Calculated properties

Task: estimate the B3LYP-D4/C-PCM result for the transition state in the aqueous cleavage of the Sc-N bond of Sc(OH)F(H2O)-NHSc(OH)2(H2O) (a cluster model of ScN) by water (3 further explicit waters, in pure water, hydrolysis; at this point: Sc-N breaks and H transfer).
Answer: Sc–N distance to the leaving group 2.813 Å and unsigned wavenumber of the imaginary mode 469 1/cm